Relaxed structures from a DFT study of Cu substituting for Sc at the coincidence interface of Al3Sc(111) with N-terminated WC-type TaN(0001)

They can include metastable forms and reference structures, such as a clean host or a free molecule. Learned potentials proposed many of the starting structures, and made any amorphous part.

A periodic cell (Al54CuN48Sc17Ta36), relaxed in r2SCAN with the first 36 atoms held:
156
Lattice="8.6688 5.0049 0 -8.6688 5.0049 0 -2.8896 1.6683 22.9648" pbc="T T T"
Ta -2.89 1.668 19.296
Ta -7.229 4.173 19.303
Ta -4.33 4.173 19.303
Ta -1.45 4.173 19.303
Ta 1.45 4.173 19.303
Ta -8.669 6.667 19.303
Ta -5.779 6.673 19.296
Ta -2.89 6.667 19.303
Ta 0 6.673 19.296
Ta 2.89 6.667 19.303
Ta -4.339 9.178 19.303
Ta -1.44 9.178 19.303
N -5.779 3.336 20.667
N -2.89 3.285 20.737
N 0 3.336 20.667
N -10.158 5.864 20.737
N -7.18 5.864 20.737
N -4.378 5.864 20.737
N -1.401 5.864 20.737
N 1.401 5.864 20.737
N 4.379 5.864 20.737
N -5.779 8.29 20.737
N -2.89 8.341 20.667
N 0 8.29 20.737
Al -4.363 2.518 21.874
Al -1.417 2.518 21.874
Al -5.779 4.972 21.874
Al 0 4.972 21.874
Al -7.252 7.523 21.874
Al -4.307 7.523 21.874
Al -1.473 7.523 21.874
Al 1.473 7.523 21.874
Al -2.89 9.977 21.874
Sc -8.669 5.004 22.115
Sc -2.89 5.004 22.115
Sc 2.89 5.004 22.115
Sc -5.786 6.666 1.314
Sc -0.003 6.67 1.312
Sc 5.77 6.669 1.313
Al -0.005 1.636 1.412
Al -4.318 4.18 1.424
Al -1.48 4.182 1.414
Al 1.465 4.184 1.411
Al 4.304 4.181 1.41
Al -2.897 6.637 1.415
Al 2.885 6.645 1.418
Al -1.424 9.185 1.412
Al 1.417 9.186 1.415
Al -1.467 2.492 3.744
Al 1.441 2.498 3.729
Al -0.011 5.005 3.734
Sc 2.883 4.985 3.733
Al 5.775 5.002 3.73
Al -4.353 7.492 3.744
Al -1.448 7.495 3.733
Al 1.443 7.505 3.743
Sc -0.019 10.012 3.732
Al -5.785 4.993 3.756
Sc -2.888 5.004 3.761
Al 4.324 7.506 3.755
Al 1.387 5.825 6.035
Al 4.379 5.831 6.035
Al -7.209 5.878 6.035
Al -0.04 8.297 6.034
Al -2.884 3.325 6.104
Sc -0.011 3.331 6.122
Al 2.882 3.339 6.129
Al -4.34 5.847 6.105
Al 7.224 5.829 6.128
Sc -2.9 8.334 6.121
Al -1.461 5.829 6.155
Sc 2.878 8.333 6.214
Al 2.883 6.269 8.197
Al 1.091 9.369 8.198
Al -4.043 4.336 8.415
Al -0.082 1.74 8.529
Al 1.388 4.09 8.53
Al 4.358 4.06 8.532
Sc -5.813 6.609 8.489
Sc 0.074 6.713 8.497
Sc 5.708 6.673 8.489
Al -1.542 9.163 8.533
Al -1.421 4.211 8.577
Al -2.842 6.67 8.575
Cu 2.792 8.284 9.312
Sc 2.888 5.021 10.766
Sc 0.013 10 10.767
Al -1.559 2.546 10.949
Al 1.498 2.473 10.935
Al 5.78 5.063 10.936
Al -4.354 7.386 10.949
Al -4.228 2.559 11.022
Al -5.676 5.068 11.022
Al -0.102 5.072 10.954
Al -1.437 7.385 10.954
Al 1.374 7.466 11.052
N -0.01 3.343 11.974
N -2.889 8.329 11.975
N -5.766 3.344 12.137
N -7.192 5.849 12.101
N -10.138 5.853 12.087
N -1.402 5.863 12.144
N 1.422 5.852 12.115
N 4.36 5.861 12.101
N -5.779 8.313 12.088
N 0 8.315 12.114
N -2.886 3.298 12.152
N -4.366 5.861 12.152
Ta -7.22 4.179 13.525
Ta -4.315 4.182 13.514
Ta -1.456 4.181 13.483
Ta 1.445 4.175 13.496
Ta -8.672 6.672 13.493
Ta -5.784 6.682 13.531
Ta -2.887 6.658 13.483
Ta 0.005 6.676 13.541
Ta 2.899 6.672 13.525
Ta 5.785 6.664 13.531
Ta -4.337 9.172 13.493
Ta -1.441 9.173 13.496
N -5.774 3.339 14.976
N -2.884 3.339 14.965
N -0.002 3.338 14.952
N -10.104 5.834 14.963
N -7.23 5.84 14.97
N -4.329 5.842 14.965
N -1.447 5.837 14.96
N 1.452 5.833 14.972
N 4.332 5.833 14.97
N -2.889 8.339 14.952
N -5.778 8.352 14.963
N -0.001 8.35 14.973
Ta -2.887 1.667 16.409
Ta -7.223 4.172 16.41
Ta -4.332 4.172 16.407
Ta -1.442 4.17 16.399
Ta 1.445 4.17 16.402
Ta -8.668 6.675 16.401
Ta -5.779 6.675 16.409
Ta -2.888 6.675 16.399
Ta 0.001 6.673 16.412
Ta 2.892 6.673 16.411
Ta -4.332 9.175 16.401
Ta -1.445 9.175 16.402
N 0 3.336 17.848
N -2.889 8.341 17.848
N -5.778 3.337 17.852
N -2.888 3.34 17.854
N -10.11 5.837 17.853
N -7.227 5.839 17.855
N -4.331 5.839 17.854
N -1.447 5.837 17.853
N 1.448 5.836 17.855
N 4.333 5.836 17.855
N -5.779 8.345 17.853
N -0.001 8.345 17.855

A periodic cell (Al54N48Sc18Ta36), relaxed in r2SCAN with the first 36 atoms held:
156
Lattice="8.6688 5.0049 0 -8.6688 5.0049 0 -2.8896 1.6683 22.9648" pbc="T T T"
Ta -2.89 1.668 19.296
Ta -7.229 4.173 19.303
Ta -4.33 4.173 19.303
Ta -1.45 4.173 19.303
Ta 1.45 4.173 19.303
Ta -8.669 6.667 19.303
Ta -5.779 6.673 19.296
Ta -2.89 6.667 19.303
Ta 0 6.673 19.296
Ta 2.89 6.667 19.303
Ta -4.339 9.178 19.303
Ta -1.44 9.178 19.303
N -5.779 3.336 20.667
N -2.89 3.285 20.737
N 0 3.336 20.667
N -10.158 5.864 20.737
N -7.18 5.864 20.737
N -4.378 5.864 20.737
N -1.401 5.864 20.737
N 1.401 5.864 20.737
N 4.379 5.864 20.737
N -5.779 8.29 20.737
N -2.89 8.341 20.667
N 0 8.29 20.737
Al -4.363 2.518 21.874
Al -1.417 2.518 21.874
Al -5.779 4.972 21.874
Al 0 4.972 21.874
Al -7.252 7.523 21.874
Al -4.307 7.523 21.874
Al -1.473 7.523 21.874
Al 1.473 7.523 21.874
Al -2.89 9.977 21.874
Sc -8.669 5.004 22.115
Sc -2.89 5.004 22.115
Sc 2.89 5.004 22.115
Sc -2.881 1.672 1.305
Sc -5.772 6.68 1.305
Sc 0.003 6.676 1.299
Al 0.007 1.645 1.408
Al -7.239 4.193 1.407
Al -4.299 4.193 1.407
Al -1.472 4.19 1.408
Al 1.489 4.2 1.392
Al 4.317 4.19 1.407
Al -2.887 6.644 1.411
Al 2.901 6.652 1.41
Al -1.399 9.2 1.393
Al -4.341 2.526 3.734
Al 1.455 2.514 3.708
Sc -8.673 5.025 3.711
Al -5.762 4.989 3.734
Sc -2.87 5.017 3.746
Al 0.004 5.012 3.708
Sc 2.905 4.992 3.712
Al 5.794 5.007 3.705
Al -1.436 7.509 3.707
Al 1.469 7.523 3.715
Al -1.465 2.502 3.752
Al -4.345 7.491 3.75
Al 1.357 5.847 5.942
Al -7.136 5.932 5.946
Al 4.463 5.872 5.943
Al -0.038 8.268 5.944
Al -1.412 0.839 6.147
Sc 0.017 3.343 6.109
Al -2.855 3.359 6.101
Al 2.91 3.36 6.146
Al -4.296 5.858 6.102
Al -1.423 5.852 6.133
Sc -2.877 8.354 6.109
Sc -5.779 3.337 6.223
Al -7.78 4.512 8.026
Al 2.909 6.013 8.02
Al -1.35 4.256 8.539
Al -3.892 4.424 8.512
Sc -5.825 6.509 8.505
Al -2.767 6.71 8.538
Sc 5.616 6.713 8.504
Sc 0.15 6.755 8.51
Al -0.158 1.803 8.563
Al 1.376 4.011 8.563
Al 4.376 3.963 8.57
Al -1.613 9.193 8.564
Sc 2.706 8.229 9.303
Sc 2.889 5.089 10.725
Sc 0.073 9.966 10.726
Al -4.113 2.511 11.041
Al -1.505 2.506 10.971
Al 1.491 2.506 10.954
Al -0.141 5.03 10.969
Al 5.806 5.04 10.954
Al -5.66 5.19 11.04
Al -1.493 7.372 10.968
Al -4.361 7.452 10.971
Al 1.202 7.367 11.13
N -5.776 3.338 11.882
N -0.01 3.337 12.006
N -2.894 8.332 12.007
N 4.374 5.846 12.119
N -7.197 5.868 12.119
N -5.783 8.332 12.098
N -1.454 10.845 12.098
N -2.85 3.297 12.167
N 1.399 5.81 12.152
N -4.349 5.892 12.166
N -1.416 5.855 12.165
N -0.048 8.316 12.152
Ta -7.223 4.178 13.498
Ta -4.316 4.181 13.48
Ta -1.46 4.175 13.504
Ta 1.443 4.172 13.514
Ta -8.669 6.665 13.506
Ta -5.785 6.687 13.544
Ta -2.893 6.657 13.503
Ta 2.897 6.67 13.498
Ta 5.789 6.66 13.544
Ta -4.341 9.178 13.507
Ta -1.444 9.173 13.514
Ta -0.008 6.668 13.567
N -5.775 3.338 14.946
N -2.89 3.338 14.964
N -0.003 3.335 14.963
N -7.23 5.834 14.969
N -4.333 5.837 14.964
N -1.453 5.834 14.976
N 1.452 5.834 14.976
N 4.327 5.836 14.969
N -2.892 8.339 14.963
N -5.78 8.351 14.973
N 0 8.35 14.976
N -1.436 10.838 14.973
Ta -7.222 4.17 16.404
Ta -4.336 4.169 16.399
Ta -1.445 4.168 16.406
Ta 1.444 4.17 16.409
Ta -8.669 6.673 16.407
Ta -5.78 6.673 16.413
Ta -2.891 6.673 16.406
Ta 0 6.673 16.419
Ta 2.89 6.675 16.404
Ta 5.779 6.672 16.413
Ta -4.334 9.175 16.407
Ta -1.446 9.175 16.409
N -5.779 3.336 17.847
N -2.891 3.34 17.854
N 0 3.336 17.85
N -10.111 5.837 17.856
N -7.227 5.836 17.854
N -4.332 5.835 17.853
N -1.449 5.836 17.856
N 1.449 5.837 17.855
N 4.331 5.837 17.854
N -5.779 8.344 17.855
N -2.89 8.341 17.85
N 0.001 8.346 17.855

A periodic cell (Al54CuN48Sc17Ta36), relaxed in r2SCAN with the first 36 atoms held:
156
Lattice="8.6688 5.0049 0 -8.6688 5.0049 0 -2.8896 1.6683 22.9648" pbc="T T T"
Ta -2.89 1.668 19.296
Ta -7.229 4.173 19.303
Ta -4.33 4.173 19.303
Ta -1.45 4.173 19.303
Ta 1.45 4.173 19.303
Ta -8.669 6.667 19.303
Ta -5.779 6.673 19.296
Ta -2.89 6.667 19.303
Ta 0 6.673 19.296
Ta 2.89 6.667 19.303
Ta -4.339 9.178 19.303
Ta -1.44 9.178 19.303
N -5.779 3.336 20.667
N -2.89 3.285 20.737
N 0 3.336 20.667
N -10.158 5.864 20.737
N -7.18 5.864 20.737
N -4.378 5.864 20.737
N -1.401 5.864 20.737
N 1.401 5.864 20.737
N 4.379 5.864 20.737
N -5.779 8.29 20.737
N -2.89 8.341 20.667
N 0 8.29 20.737
Al -4.363 2.518 21.874
Al -1.417 2.518 21.874
Al -5.779 4.972 21.874
Al 0 4.972 21.874
Al -7.252 7.523 21.874
Al -4.307 7.523 21.874
Al -1.473 7.523 21.874
Al 1.473 7.523 21.874
Al -2.89 9.977 21.874
Sc -8.669 5.004 22.115
Sc -2.89 5.004 22.115
Sc 2.89 5.004 22.115
Sc -5.78 6.671 1.336
Sc -0.001 6.669 1.324
Sc 5.776 6.67 1.324
Al -0.001 1.641 1.437
Al -4.316 4.181 1.441
Al -1.468 4.181 1.433
Al 1.463 4.18 1.441
Al 4.313 4.181 1.437
Al -2.889 6.647 1.438
Al 2.889 6.646 1.434
Al -1.426 9.185 1.435
Al 1.422 9.187 1.437
Al -1.453 2.497 3.774
Al 1.448 2.498 3.793
Al -5.78 5.007 3.794
Sc -2.891 5.003 3.782
Al 0.001 5.012 3.777
Sc 2.889 5 3.78
Al 5.778 5.012 3.776
Al -4.339 7.503 3.793
Al -1.436 7.5 3.776
Al 1.439 7.502 3.775
Al 4.34 7.502 3.775
Sc -0.001 10.007 3.78
Al -1.434 0.844 6.145
Al -2.906 3.336 6.145
Al -1.455 5.849 6.147
Al 1.438 5.823 6.145
Al 4.34 5.822 6.146
Al 0.016 8.342 6.145
Al 2.888 3.27 6.207
Sc -0.03 3.352 6.172
Al -7.174 5.868 6.206
Al -4.39 5.868 6.209
Sc 2.891 8.307 6.173
Sc -2.86 8.358 6.172
Sc -2.888 1.666 8.486
Al 0.083 1.685 8.531
Al 1.471 4.092 8.531
Al 4.31 4.094 8.53
Al -7.167 4.235 8.531
Al -4.387 4.231 8.53
Al -1.435 4.164 8.52
Al -2.969 6.69 8.533
Sc 0.001 6.673 8.488
Al 2.891 6.685 8.521
Al -1.45 9.169 8.517
Cu -5.763 6.694 8.962
Sc -2.871 4.995 10.772
Sc 2.89 5.026 10.771
Sc -0.016 10 10.773
Al -4.291 2.487 10.911
Al -1.479 2.474 10.909
Al 1.447 2.503 10.908
Al -5.778 5.006 10.906
Al 0.009 5.051 10.912
Al 5.773 5.053 10.912
Al -4.332 7.508 10.912
Al -1.406 7.477 10.911
Al 1.403 7.492 10.91
N -0.008 3.343 12.025
N -2.879 8.348 12.025
N 2.891 8.332 12.026
N -2.89 3.298 12.109
N -10.146 5.86 12.108
N -7.183 5.863 12.071
N -4.372 5.862 12.073
N -1.41 5.859 12.109
N 1.412 5.858 12.109
N 4.37 5.858 12.108
N -5.778 8.298 12.074
N 0.002 8.303 12.109
Ta -2.889 1.669 13.52
Ta -7.224 4.173 13.493
Ta -4.333 4.173 13.493
Ta -1.448 4.173 13.499
Ta 1.448 4.171 13.494
Ta -8.666 6.672 13.493
Ta -5.778 6.674 13.504
Ta -2.89 6.672 13.493
Ta 0.001 6.674 13.52
Ta 2.89 6.669 13.499
Ta -4.336 9.176 13.494
Ta -1.44 9.178 13.499
N -5.779 3.337 14.948
N 0.001 3.337 14.948
N -2.889 8.342 14.948
N -2.89 3.343 14.957
N -10.107 5.837 14.957
N -7.226 5.838 14.951
N -4.331 5.838 14.951
N -1.45 5.837 14.957
N 1.45 5.835 14.957
N 4.33 5.836 14.957
N -5.779 8.345 14.951
N 0.001 8.348 14.957
Ta -2.889 1.668 16.405
Ta -7.223 4.171 16.399
Ta -4.335 4.171 16.399
Ta -1.445 4.17 16.401
Ta 1.445 4.17 16.399
Ta -8.668 6.673 16.399
Ta -5.779 6.673 16.401
Ta -2.89 6.673 16.399
Ta 0 6.673 16.405
Ta 2.89 6.673 16.401
Ta -4.334 9.175 16.399
Ta -1.444 9.176 16.401
N -5.779 3.337 17.845
N -2.89 3.34 17.85
N 0.001 3.336 17.845
N -10.111 5.837 17.85
N -7.226 5.838 17.849
N -4.332 5.837 17.849
N -1.448 5.838 17.85
N 1.448 5.837 17.85
N 4.332 5.837 17.85
N -5.779 8.344 17.849
N -2.89 8.341 17.845
N 0.001 8.345 17.85

A periodic cell (Al54CuN48Sc17Ta36), relaxed in r2SCAN with the first 36 atoms held:
156
Lattice="8.6688 5.0049 0 -8.6688 5.0049 0 -2.8896 1.6683 22.9648" pbc="T T T"
Ta -2.89 1.668 19.296
Ta -7.229 4.173 19.303
Ta -4.33 4.173 19.303
Ta -1.45 4.173 19.303
Ta 1.45 4.173 19.303
Ta -8.669 6.667 19.303
Ta -5.779 6.673 19.296
Ta -2.89 6.667 19.303
Ta 0 6.673 19.296
Ta 2.89 6.667 19.303
Ta -4.339 9.178 19.303
Ta -1.44 9.178 19.303
N -5.779 3.336 20.667
N -2.89 3.285 20.737
N 0 3.336 20.667
N -10.158 5.864 20.737
N -7.18 5.864 20.737
N -4.378 5.864 20.737
N -1.401 5.864 20.737
N 1.401 5.864 20.737
N 4.379 5.864 20.737
N -5.779 8.29 20.737
N -2.89 8.341 20.667
N 0 8.29 20.737
Al -4.363 2.518 21.874
Al -1.417 2.518 21.874
Al -5.779 4.972 21.874
Al 0 4.972 21.874
Al -7.252 7.523 21.874
Al -4.307 7.523 21.874
Al -1.473 7.523 21.874
Al 1.473 7.523 21.874
Al -2.89 9.977 21.874
Sc -8.669 5.004 22.115
Sc -2.89 5.004 22.115
Sc 2.89 5.004 22.115
Sc -2.891 1.668 1.318
Sc -5.779 6.672 1.319
Sc -0.001 6.671 1.319
Al 0.001 1.641 1.432
Al -7.247 4.183 1.431
Al -4.315 4.183 1.437
Al -1.468 4.184 1.434
Al 1.465 4.182 1.435
Al 4.314 4.184 1.433
Al -2.889 6.646 1.434
Al 2.889 6.647 1.433
Al -1.426 9.187 1.435
Al -4.327 2.498 3.768
Al -1.451 2.498 3.766
Al 1.456 2.497 3.766
Sc -8.669 5.004 3.777
Al -5.779 5.012 3.77
Sc -2.889 5.004 3.792
Al 0.001 5.011 3.771
Sc 2.89 5.004 3.777
Al 5.78 5.016 3.766
Al -4.34 7.503 3.767
Al -1.437 7.503 3.769
Al 1.436 7.501 3.765
Al 2.89 3.33 6.133
Al -7.219 5.841 6.134
Al 1.44 5.841 6.133
Al 4.34 5.841 6.134
Al 7.219 5.841 6.132
Al 0 8.335 6.133
Al -2.89 3.338 6.153
Sc 0.003 3.334 6.162
Al -4.333 5.837 6.153
Al -1.446 5.837 6.153
Sc -2.889 8.344 6.161
Sc 2.887 8.339 6.162
Al -0.005 1.695 8.527
Al 4.357 4.149 8.53
Al -7.194 4.16 8.531
Al -4.359 4.154 8.513
Al -1.415 4.154 8.517
Al 1.419 4.161 8.528
Sc -5.795 6.681 8.509
Al -2.889 6.705 8.515
Sc 0.018 6.682 8.51
Al 2.897 6.699 8.527
Sc 5.781 6.654 8.509
Al -1.465 9.154 8.529
Cu -2.89 5.007 10.254
Sc -8.668 5.005 10.799
Sc 2.89 5.005 10.799
Al 1.495 2.474 10.932
Al 5.78 5.062 10.932
Al 1.397 7.479 10.931
Al -4.229 2.538 10.954
Al -1.548 2.538 10.953
Al -5.696 5.079 10.954
Al -0.083 5.078 10.954
Al -4.354 7.4 10.952
Al -1.424 7.399 10.953
N -5.764 3.346 11.972
N -0.013 3.345 11.973
N -2.889 8.326 11.974
N -2.889 3.31 12.135
N -10.145 5.856 12.104
N -7.193 5.859 12.103
N -4.356 5.853 12.134
N -1.421 5.853 12.134
N 1.415 5.859 12.104
N 4.367 5.856 12.103
N -5.78 8.306 12.104
N 0.002 8.306 12.104
Ta -7.221 4.176 13.495
Ta -4.322 4.178 13.49
Ta -1.456 4.178 13.49
Ta 1.443 4.176 13.495
Ta -8.674 6.672 13.495
Ta -5.785 6.678 13.527
Ta -2.889 6.659 13.49
Ta 0.007 6.677 13.527
Ta 2.895 6.672 13.495
Ta 5.78 6.665 13.527
Ta -4.337 9.171 13.495
Ta -1.441 9.171 13.495
N -5.776 3.338 14.949
N -0.002 3.338 14.949
N -2.889 8.339 14.949
N -2.889 3.34 14.957
N -7.231 5.836 14.96
N -4.331 5.837 14.957
N -1.447 5.837 14.957
N 1.453 5.836 14.96
N 4.328 5.834 14.96
N -5.78 8.35 14.96
N 0.002 8.35 14.96
N -1.438 10.839 14.96
Ta -2.889 1.667 16.407
Ta -7.223 4.17 16.4
Ta -4.335 4.17 16.398
Ta -1.444 4.17 16.398
Ta 1.444 4.17 16.4
Ta -8.669 6.674 16.4
Ta -5.78 6.673 16.407
Ta -2.889 6.673 16.398
Ta 0.001 6.673 16.407
Ta 2.89 6.674 16.4
Ta -4.333 9.175 16.4
Ta -1.445 9.175 16.4
N -5.779 3.336 17.846
N 0 3.336 17.846
N -2.889 8.341 17.846
N -2.889 3.339 17.851
N -10.111 5.836 17.851
N -7.227 5.837 17.851
N -4.332 5.837 17.851
N -1.448 5.837 17.851
N 1.448 5.837 17.851
N 4.332 5.837 17.851
N -5.779 8.345 17.851
N 0.001 8.345 17.851

A slab (Al54CuN48Sc17Ta36), relaxed in r2SCAN with the first 36 atoms held:
156
Lattice="8.6688 5.0049 0 -8.6688 5.0049 0 0 0 34.59" pbc="T T F"
Ta 0 1.662 13.432
Ta -7.229 4.173 13.432
Ta -4.33 4.173 13.432
Ta -1.45 4.173 13.432
Ta 1.45 4.173 13.432
Ta 4.33 4.173 13.432
Ta 7.229 4.173 13.432
Ta -5.779 6.672 13.426
Ta -2.89 6.667 13.432
Ta 0 6.672 13.426
Ta 2.89 6.667 13.432
Ta 5.779 6.672 13.426
N -5.779 3.336 14.796
N 0 3.336 14.796
N 5.779 3.336 14.796
N -1.489 0.859 14.867
N 1.489 0.859 14.867
N -2.89 3.285 14.867
N 2.89 3.285 14.867
N -4.378 5.864 14.867
N -1.401 5.864 14.867
N 1.401 5.864 14.867
N 4.379 5.864 14.867
N 0 8.29 14.867
Al -4.363 2.518 16.003
Al -1.417 2.518 16.003
Al 1.417 2.518 16.003
Al 4.362 2.518 16.003
Al -5.779 4.972 16.003
Al 0 4.972 16.003
Al 5.779 4.972 16.003
Al -1.473 7.523 16.003
Al 1.473 7.523 16.003
Sc 0 -0.001 16.244
Sc -2.89 5.004 16.244
Sc 2.89 5.004 16.244
N -1.449 0.842 6.499
N 1.442 0.842 6.499
N -5.783 3.344 6.499
N -2.893 3.344 6.499
N -0.004 3.344 6.499
N 2.886 3.344 6.499
N 5.776 3.344 6.499
N -4.338 5.847 6.499
N -1.448 5.847 6.499
N 1.441 5.847 6.499
N 4.331 5.847 6.499
N -0.004 8.349 6.499
Ta -2.889 1.667 7.559
Ta 0.001 1.667 7.557
Ta -7.223 4.169 7.557
Ta -4.333 4.169 7.557
Ta -1.444 4.169 7.557
Ta 1.446 4.169 7.557
Ta 4.335 4.17 7.557
Ta -5.778 6.672 7.559
Ta -2.889 6.672 7.557
Ta 0.001 6.672 7.559
Ta 2.89 6.672 7.558
Ta -1.444 9.174 7.557
N -2.889 3.334 9.134
N 0.001 3.334 9.134
N 2.891 3.335 9.135
N -7.223 5.837 9.135
N -4.333 5.837 9.134
N -1.444 5.837 9.135
N 1.446 5.837 9.135
N 4.335 5.837 9.134
N 7.225 5.837 9.135
N -2.889 8.339 9.134
N 0.001 8.339 9.135
N 2.891 8.339 9.134
Ta -2.89 1.668 10.535
Ta 0 1.668 10.534
Ta 2.89 1.668 10.535
Ta -7.224 4.17 10.534
Ta -4.335 4.17 10.534
Ta -1.445 4.17 10.534
Ta 1.445 4.17 10.534
Ta 4.335 4.17 10.534
Ta 7.224 4.17 10.534
Ta -2.89 6.673 10.534
Ta 0 6.673 10.535
Ta 2.89 6.673 10.534
N -1.442 0.832 11.996
N -5.779 3.336 11.99
N -2.89 3.338 11.996
N 0 3.336 11.991
N 2.89 3.338 11.996
N 5.779 3.336 11.991
N -7.226 5.837 11.996
N -4.332 5.837 11.996
N -1.447 5.837 11.996
N 1.448 5.837 11.996
N 4.332 5.837 11.996
N 0 8.343 11.996
Sc -0.001 3.337 18.413
Sc -2.888 8.341 18.413
Sc 2.891 8.339 18.414
Al -1.466 0.848 18.532
Al 1.469 0.85 18.532
Al -2.89 3.304 18.525
Al 2.889 3.305 18.529
Al -4.358 5.855 18.533
Al -1.419 5.856 18.527
Al 1.423 5.853 18.531
Al 4.359 5.854 18.528
Al 0 8.309 18.526
Sc -2.889 1.671 20.871
Al -0.001 1.676 20.862
Sc 2.889 1.67 20.884
Al -7.222 4.17 20.861
Al -4.341 4.168 20.861
Al -1.439 4.169 20.855
Al 1.441 4.17 20.86
Al 4.339 4.172 20.859
Al 7.218 4.171 20.858
Al -2.888 6.684 20.863
Sc 0 6.676 20.871
Al 2.89 6.684 20.858
Sc 0.006 0.012 23.245
Al -4.339 2.511 23.223
Al -1.438 2.506 23.225
Al 1.443 2.508 23.246
Al 4.339 2.509 23.24
Al -5.78 5.008 23.249
Sc -2.892 5.013 23.234
Al 0.002 5.007 23.228
Sc 2.888 5.006 23.238
Al 5.778 5.004 23.228
Al -1.451 7.514 23.227
Al 1.447 7.519 23.227
Al -1.411 0.834 25.64
Al -2.913 3.381 25.632
Sc -0.043 3.363 25.551
Sc 5.807 3.363 25.555
Al -1.488 5.842 25.636
Al 1.462 5.813 25.638
Al 4.306 5.813 25.637
Sc 2.885 8.304 25.551
Al 0.009 8.387 25.638
Al 1.465 0.855 25.74
Al 2.881 3.352 25.663
Al -4.332 5.835 25.659
Cu 3.189 1.843 27.718
Sc -2.913 1.682 27.919
Sc -0.013 6.671 27.922
Al -0.011 1.624 27.997
Al -7.277 4.201 28
Al -4.338 4.244 28.003
Al 1.487 4.156 28.006
Al 4.299 4.198 28.047
Al -2.892 6.649 28.047
Al -1.49 4.195 28.074
Al 7.236 4.196 28.095
Al 2.871 6.645 28.077

A slab (Al54CuN48Sc17Ta36), relaxed in r2SCAN with the first 36 atoms held:
156
Lattice="8.6688 5.0049 0 -8.6688 5.0049 0 0 0 34.59" pbc="T T F"
Ta 0 1.662 13.432
Ta -7.229 4.173 13.432
Ta -4.33 4.173 13.432
Ta -1.45 4.173 13.432
Ta 1.45 4.173 13.432
Ta 4.33 4.173 13.432
Ta 7.229 4.173 13.432
Ta -5.779 6.672 13.426
Ta -2.89 6.667 13.432
Ta 0 6.672 13.426
Ta 2.89 6.667 13.432
Ta 5.779 6.672 13.426
N -5.779 3.336 14.796
N 0 3.336 14.796
N 5.779 3.336 14.796
N -1.489 0.859 14.867
N 1.489 0.859 14.867
N -2.89 3.285 14.867
N 2.89 3.285 14.867
N -4.378 5.864 14.867
N -1.401 5.864 14.867
N 1.401 5.864 14.867
N 4.379 5.864 14.867
N 0 8.29 14.867
Al -4.363 2.518 16.003
Al -1.417 2.518 16.003
Al 1.417 2.518 16.003
Al 4.362 2.518 16.003
Al -5.779 4.972 16.003
Al 0 4.972 16.003
Al 5.779 4.972 16.003
Al -1.473 7.523 16.003
Al 1.473 7.523 16.003
Sc 0 -0.001 16.244
Sc -2.89 5.004 16.244
Sc 2.89 5.004 16.244
N -1.449 0.842 6.5
N 1.441 0.842 6.5
N -5.783 3.344 6.499
N -2.893 3.344 6.5
N -0.003 3.344 6.499
N 2.886 3.344 6.5
N 5.776 3.344 6.499
N -4.338 5.847 6.5
N -1.448 5.847 6.5
N 1.441 5.847 6.5
N 4.331 5.847 6.5
N -0.004 8.349 6.5
Ta -2.889 1.667 7.559
Ta 0.001 1.667 7.558
Ta -7.223 4.169 7.558
Ta -4.333 4.169 7.558
Ta -1.444 4.169 7.558
Ta 1.446 4.169 7.558
Ta 4.335 4.169 7.558
Ta -5.778 6.672 7.559
Ta -2.889 6.672 7.558
Ta 0.001 6.672 7.559
Ta 2.891 6.672 7.558
Ta -1.444 9.174 7.558
N -2.889 3.334 9.135
N 0.001 3.334 9.134
N 2.891 3.334 9.135
N -7.223 5.837 9.135
N -4.333 5.837 9.135
N -1.444 5.837 9.135
N 1.446 5.837 9.135
N 4.335 5.837 9.135
N 7.225 5.837 9.135
N -2.889 8.339 9.134
N 0.001 8.339 9.135
N 2.891 8.339 9.134
Ta -2.89 1.668 10.535
Ta 0 1.668 10.534
Ta 2.89 1.668 10.535
Ta -7.224 4.17 10.534
Ta -4.335 4.17 10.534
Ta -1.445 4.17 10.534
Ta 1.445 4.17 10.534
Ta 4.335 4.17 10.534
Ta 7.224 4.17 10.534
Ta -2.889 6.673 10.534
Ta 0 6.673 10.535
Ta 2.89 6.673 10.534
N -1.442 0.832 11.996
N -5.779 3.336 11.99
N -2.889 3.338 11.996
N 0 3.336 11.991
N 2.89 3.338 11.996
N -7.226 5.837 11.996
N -4.332 5.837 11.996
N -1.447 5.837 11.996
N 1.448 5.837 11.996
N 4.332 5.837 11.996
N -2.889 8.341 11.99
N 0 8.343 11.996
Sc -0.001 3.336 18.413
Sc -2.888 8.341 18.413
Sc 2.89 8.339 18.414
Al -1.468 0.849 18.53
Al 1.469 0.85 18.532
Al -2.891 3.304 18.526
Al 2.889 3.304 18.529
Al -4.358 5.854 18.534
Al -1.421 5.854 18.529
Al 1.422 5.853 18.531
Al 4.358 5.853 18.529
Al 0 8.308 18.525
Sc -2.891 1.671 20.871
Al -0.003 1.678 20.862
Sc 2.889 1.669 20.885
Al -7.222 4.169 20.86
Al -4.341 4.168 20.862
Al -1.442 4.169 20.857
Al 1.438 4.17 20.86
Al 4.336 4.171 20.859
Al 7.215 4.17 20.856
Al -2.89 6.682 20.864
Sc -0.002 6.675 20.872
Al 2.889 6.683 20.858
Sc -0.001 0.007 23.236
Al -4.34 2.512 23.224
Al -1.441 2.51 23.224
Al 1.439 2.508 23.241
Al 4.334 2.508 23.247
Al -5.783 5.007 23.25
Sc -2.9 5.015 23.243
Al -0.002 5.005 23.23
Sc 2.885 5.005 23.238
Al 5.775 5.006 23.227
Al -1.454 7.51 23.228
Al 1.445 7.515 23.225
Al -1.407 0.837 25.636
Al -2.909 3.382 25.636
Sc -0.038 3.363 25.555
Sc 5.815 3.366 25.55
Al -1.489 5.839 25.642
Al 1.464 5.813 25.639
Al 4.309 5.811 25.639
Sc 2.887 8.302 25.55
Al 0.015 8.386 25.637
Al 1.438 0.832 25.669
Al 2.893 3.349 25.668
Al -4.36 5.856 25.726
Cu 2.653 1.81 27.73
Sc -2.887 1.671 27.919
Sc 0.009 6.684 27.925
Al 0.009 1.64 28.037
Al -7.233 4.234 28.009
Al -4.304 4.214 28.001
Al 1.478 4.187 28.042
Al 4.288 4.156 28.008
Al -2.903 6.637 28.004
Al -1.476 4.2 28.087
Al 7.259 4.198 28.077
Al 2.896 6.641 28.077
